PBE0-D3(BJ) on a saddle from the learned potential OrbMol-v2 run on silylation channel of the gas-phase RhCl(CO)2 + SiHCl3 reaction leading to Rh(SiCl3)(CO)2 + HCl (remark: not checked against measurements; DFT didn't confirm this saddle) finished: relative electronic energy ΔE of the singlet TS (separated reactants as zero) = 109.8 kJ mol⁻¹
r2SCAN-D4 on a saddle from the learned potential OrbMol-v2 run on silylation channel of the gas-phase NbI5 + Si2H6 reaction leading to Nb(SiH3)I4 + SiH3I (remark: not checked against measurements; DFT didn't confirm this saddle) finished: relative electronic energy ΔE of the singlet TS (separated reactants as zero) = 104.3 kJ mol⁻¹
PBE0-D3(BJ) on a saddle from the learned potential OrbMol-v2 run on the gas-phase oxidative addition Ir(MeCp) + H2 → IrH2(MeCp) (remark: not checked against measurements; DFT didn't confirm this saddle; strong spin-orbit coupling is left out) finished: transition-state electronic energy relative to the separated reactants (triplet path) = 4.1 kJ/mol